DFT results

Formula  Case  Theory  Single-Mg insertion potential [V]  Relaxation volume Ω_rel of an interstitial magnesium atom [Å³]  Change in total cell magnetisation on addition of one magnesium atom [Bohr magnetons]
L10 CoPt  Mg interstitial defect  r²SCAN  -0.50  21.4  0.62